First-principles data

Formula; Symmetry; Method; ΔH_f [eV atom⁻¹]
MoO2H; #36; r²SCAN+U; -1.62